DFT results

formula	functional	remark	segregation energy relative to the most stable site in bulk W (negative = favourable) [eV]
diffusion of fluorine along the Σ5 (310)[001] symmetrical tilt grain boundary in body-centered cubic tungsten	PBEsol	the same calculation in r2SCAN missed its lab check	-2.77